First-principles data

| Compound | Space group | Method | Bulk elastic modulus [GPa] |
|---|---|---|---|
| CaLaCuGa | F-43m | DFT (PBEsol) | 53 |
| Sc2Ir3Zn | P-3m1 | PET-OMat-S (machine-learned potential) | 165 |